Simulation summary

compound & system & method & remark & Si incorporation energy with uptake of α-cristobalite SiO2 and release of monoclinic ZrO2 [eV per Si] & doping-induced change in the vacuum level difference (dopant-side surface minus opposite surface) [eV] \\
\hline
substrate-free ZrO2 film 6 cation layers thick, cut parallel to the (111) plane of the monoclinic P21/c crystal & unpassivated, 1 Si on Zr sites per 49 Å² surface cell, dopants in the subsurface cation layer & r²SCAN on r²SCAN+rVV10 geometries & not checked against measurements & 1.589 & -0.02 \\